## WSeTe (Pm), -1% biaxial strain in the (001) plane
PBE+D3(BJ) results
electronic DOS in a window of about ±0.4 eV centered on the Fermi energy: 0.289 states/eV per atom
strain energy: 2.719 meV atom⁻¹
⟨σ_∥⟩ (tension positive): -1.957 GPa

## PbSiP2 (P3m1), +0.8% biaxial strain in the (0001) plane
PBE+D3 results
strain energy: 1.297 meV atom⁻¹
⟨σ_∥⟩ (tension positive): 0.977 GPa

## AuSbTeSe (R3m)
DFT-PBEsol results
electronic DOS in a window of about ±0.2 eV centered on the Fermi energy: 0.332 states/eV per atom

## Ta2W2MoN5 (C2), at 6 GPa
DFT-PBEsol results
d_max from N to its first coordination shell: 2.207 angstrom
volume change: -1.509 %

## ZrMoP2 (Imm2), +0.5% uniaxial strain along [001]
DFT-PBEsol results
electronic DOS in a window of about ±0.2 eV centered on the Fermi energy: 0.288 states/eV per atom
strain energy: 0.216 meV atom⁻¹
uniaxial normal stress (compression negative): 0.899 GPa

## 2H-Au, +1.6% biaxial strain in the (11-20) plane, other dimensions held
EAM (force field) results
lowest zone-center optical phonon frequency (negative if imaginary): 54.58 1/cm

## NaLiFeO2 (Cmc21)
PBE+U results
largest single-site spin moment (m_max): 3.710 Bohr magnetons

## AlBN2 (P3m1), +1% biaxial strain in the (0001) plane
GLLB-SC results
electron effective mass: 0.49 m_e

## Cs2LiInI6 (P4/mmm)
DFT (LDA) results
remark: doubtful
electronic DOS in a window of about ±0.2 eV centered on the Fermi energy: 0.160 states/eV per atom

## CSiO4 (P21)
MACE-MPA-0 (machine-learned potential) results
incompressibility: 58 GPa

## InAlP2 (Pmc21)
DFT-PBEsol results
lattice parameter a: 3.993 angstrom
b lattice parameter: 6.919 angstrom
c-axis lattice parameter: 6.571 angstrom
crystal density: 3.728 g/cm^3
average nearest-neighbour interatomic distance: 2.406 angstrom

## CrVO3F2 (Cmcm)
PBE+U results
largest single-site spin moment (m_max): 2.910 Bohr magnetons